Computed values

Mn3MoRu2 in P4/mmm was studied in PBEsol+SOC (remark: doubtful), where its average DOS within approximately ±0.2 eV of the Fermi level equals 0.976 states/eV per atom, its maximum spin magnetic moment on a single atom equals 2.896 μB and its maximum magnitude of the site-projected orbital moment equals 0.039 μB. Within r2SCAN+rVV10, Hf$_2$S$_2$Se$_4$W in C2, #5 is found to have an average DOS within approximately ±0.2 eV of the Fermi level of 0.611 states/eV per atom. SSe$_3$TaW in Pm, #6 (biaxial ε$_∥$ = +1.5%, (001) plane) was studied in DFT-LDA, where its average DOS within approximately ±0.2 eV of the Fermi level equals 0.493 states/eV per atom. Within HISS, AuF$_2$ in Cmce, #64 (+2% uniaxial deformation along [001]) is found to have an average DOS within approximately ±0.2 eV of the Fermi level of 0.312 states/eV per atom.